DFT results

According to RPBE, interfacial Mn at coincident Ir(111)/TiN(001) (one solute atom per 1.02 nm², matched at 16:11 surface cells, rotated by 4.3°, TiN strained by 3.6% and 0.3%) (remark: the same calculation in r2SCAN missed its lab check; an idealized interface, with no sites tried inside the TiN) has a Rice-Wang change in the work of separation per solute atom (negative if embrittling) (solute on the TiN fracture surface) of 2.93 eV.

According to harmonic transition-state theory on optB88-vdW//rev-vdW-DF2, the reaction AlH(dmap)* → Al(dmap)* + H* on Al-terminated NiAl(100) (dmap: 1-dimethylamino-2-propoxide) (remark: the same calculation in rev-vdW-DF2 missed its lab check on barriers) has a log10 of the forward rate constant in s⁻¹ (200 °C) of 9.7, a log10 of the forward rate constant in s⁻¹ (300 °C) of 10.4, a log10 of the forward rate constant in s⁻¹ (400 °C) of 10.9 and a log10 of the backward rate constant in s⁻¹ (300 °C, per site at unit coverages) of 9.4.

At the HSE06 + one-dimensional multiphonon theory level, the Re_Ti defect in rutile (titanium(IV) oxide) (net spin 2 μB at charge +1 and 3 μB at charge 0, in a metastable form at charge +1) (remark: the carrier changes its orbital on the way; depends on the cell's size; the host also self-traps holes; from an extrapolated curve; such values missed their lab check badly, and real capture can be far faster) shows a direct multiphonon capture cross-section at 300 K (hole capture at charge 0) of 3.1e-21 cm², a direct multiphonon capture cross-section at 150 K (hole capture at charge 0) of 6.5e-22 cm², a direct multiphonon capture cross-section at 450 K (hole capture at charge 0) of 1.8e-20 cm², a direct multiphonon capture coefficient at 300 K (hole capture at charge 0) of 2.3e-14 cm³/s and an activation energy of the capture cross-section near 300 K (hole capture at charge 0) of 0.09 eV.

At the HSE06 level, the Mg_Ga-Cl_O complex in monoclinic gallium sesquioxide (charge +1, spin 1/2, on the O site with 3 Ga at a mean 1.91 Å and the Ga site with 6 O at a mean 2.00 Å, about C1 symmetry, nucleus: O with 3 Ga at 1.84 to 1.95 Å, 3.08 Å from the atom with the most spin) shows an isotropic ¹⁷O hyperfine coupling a of -3.26 MHz, an axial ¹⁷O hyperfine coupling b (A∥ = a + 2b) of -3.55 MHz, a quadrupole coupling eQVzz/h of ¹⁷O of 4.68 MHz, a field-gradient asymmetry η of 0.46, a net spin on the atom (in its Voronoi cell) of 0.018 electrons and a net s spin on the atom (in its PAW sphere) of 0.001 electrons.

According to r²SCAN, an O atom (bonded to 1 In and 2 Ga; 1.66 Å from the defect) at an O vacancy with one H 5.5 Å away (charge +1; as H on metal; the missing O was bonded to 1 In and 2 Ga; the metals nearest to the vacant site are Ga at 1.8 Å, Ga at 2.1 Å, In at 2.3 Å, Ga at 2.8 Å and Ga at 3.3 Å) in amorphous multicomponent oxide with In, Ga and Zn cations in a mole ratio of 2:3:1 (remark: not checked against measurements; a learned potential made the glass; without the cell's charged background, about 0.2 eV higher per unit of positive charge; with the core hole its sign may differ) has an initial-state O 1s binding-energy shift (relative to its element's mean in the defect-free film) of 0.00 eV and an initial-state O 1s binding-energy shift (relative to the same atom without the defect) of 0.49 eV.

At the r2SCAN+rVV10//rev-vdW-DF2 level, the reaction CH3CH2I* → CH2CH2I* + H* on Rh(111) precovered with 3.0 PF3 per nm² (1.01 nm² cell) (remark: not checked against measurements; an adsorbed state may be short-lived; the slab's lower magnetic state isn't used) shows a reaction energy (each species adsorbed separately) of 0.23 eV.

At the dielectric-dependent range-separated hybrid r2SCAN level, a substitutional oxygen pair on neighboring Te sites in opposite sublayers of substrate-free monolayer MoTe2 (2H phase) (remark: such values missed their lab check) shows a transition level above valence band (0/-1) of 1.65 eV, a transition level below conduction band (0/-1) of 0.26 eV and a transition level relative to the vacuum level (0/-1) of -3.75 eV.

At the RPBE//rev-vdW-DF2 level, TaCl4 adsorbed on Al-terminated Al3Ta(110) precovered with 4.3 I per nm² (1.4 nm² cell) (remark: the same calculation in rev-vdW-DF2 missed its lab check on clean surfaces; the layer rearranges into a higher form than its reference, and a lower one may exist; an adsorbed state may be short-lived) shows an adsorption energy (negative if bound) of 0.88 eV.

According to transition-state theory on HSE06-D3(BJ)//r2SCAN+rVV10 with a ωB97M-V cluster correction, the etch step (*N)2(*NH)SiH + HF(g) → (*N)2SiHF···*NH2 (HF adding across the Si-N back bond (to *NH)) on β-Si3N4(0001) with 6.0 × 10¹⁴ NH2/cm² and 6.0 × 10¹⁴ NH/cm² (1.50 nm² cell) (remark: r2SCAN+rVV10 missed its lab check on barriers; a higher saddle may lie on the way) has a log10 of the rate constant of crossing the barrier in s⁻¹ (from the adsorbed state, 25 °C) of -9.3, a log10 of the rate constant of crossing the barrier in s⁻¹ (from the adsorbed state, 250 °C) of 0.2 and a log10 of the rate constant of crossing the barrier in s⁻¹ (from the adsorbed state, 600 °C) of 5.2.

At the HSE06 on r2SCAN+rVV10 geometries level, layered hexagonal Zn0.67Mg0.33O doped with 16.7 cat% Ca, held flat (stress-free, one quasi-random Zn24Mg16Ca8O48 cell) (remark: not checked against measurements) shows a highest filled level relative to the wurtzite phase's (aligned at the anions) of 0.39 eV and a lowest empty level relative to the wurtzite phase's (aligned at the anions) of 0.11 eV.

At the HSE06 level, the Pd_In defect in ZB indium monophosphide (net spin 2 μB at charge +1 and 3 μB at charge 0) (remark: the same atoms are lower as another defect; the spin is unsure; such energies were too low in their lab check) shows a vertical emission energy if radiative (electron capture at charge +1) of 1.12 eV, a vertical photoionization energy (electron release from charge 0) of 1.34 eV and a vertical photoionization energy (hole release from charge +1) of 0.23 eV.

According to r2SCAN+rVV10, a bilayer of GaSe-type Ga2SSe (Se-Ga-Ga-S from the bottom) on SnS2 in AbC CaaC stacking (sites lettered from the bottom, anions in capitals, strained to a common lattice) (remark: not checked against measurements) has an energy relative to AbC AbbA stacking of 66.51 meV per unit cell, an interlayer spacing between the facing atomic planes of 3.858 Å and an electrostatic potential step (vacuum above minus below) of -213.6 mV.

According to PBEsol ΔSCF on r2SCAN+rVV10 geometries, a surface Hf atom (bonded to 4 O and 2 F, and to N of the adsorbate; 0.9 Å below the adsorbate-free surface's top heavy atom; one of 2 alike) beside intact adsorbed Hf(NMe2)4 on fluorinated m-HfO2(001) with 7.6 bridging F/nm² (coverage 0.95 per nm²) (remark: its lab check passed, but had no case like this; one of several forms of this termination; the surface is metastable, as it has a lower form; less sure for a transition metal in a compound) has a core-level Hf 4f7/2 binding-energy shift (relative to the substrate's own line) of -0.07 eV.

At the rev-vdW-DF2 on r2SCAN+rVV10 geometries level, one O2 molecule interacting with a free-standing graphene sheet with a ring hexavacancy whose 6 edge atoms are each bonded to one H atom (remark: r2SCAN+rVV10 missed its lab check on the few such cases measured; the gas may also react with the sheet; partly strain, at r2SCAN+rVV10's lattice constant) shows an energy relative to the free gas (at the transition state for passing through) of 0.91 eV and a barrier to pass through the sheet from its physisorption well of 1.04 eV.

According to LAK on r2SCAN geometries, a Ga atom (bonded to 4 O at 1.82 to 1.86 Å) in amorphous multicomponent oxide with In, Ga and Zn cations in a mole ratio of 3:2:1 (defect-free, quenched sample 4) (remark: such values missed their lab check; a learned potential made the glass) has a quadrupole coupling C_Q of ⁷¹Ga of -16.2 MHz.

According to r²SCAN, an O atom (bonded to 1 Ga and 2 Zn; 3.38 Å from the defect) at an O vacancy (charge +2; the missing O was bonded to 4 Zn; nearest metals Zn at 1.8 Å, Zn at 2.1 Å, Zn at 2.4 Å, Zn at 2.5 Å and Ga at 3.0 Å) in amorphous Ga-Zn oxide (Ga:Zn = 1:1) (remark: such values missed their lab check; a learned potential made the glass) has a quadrupole coupling C_Q of ¹⁷O of 5.43 MHz and a field-gradient asymmetry η of 0.14.